DFT results

Zr5Te4 [I4/m], (101) surface, 14.3 Å film by SG4 -> electronic density of states near the Fermi level (within about 0.2 eV) 0.799 states/eV per atom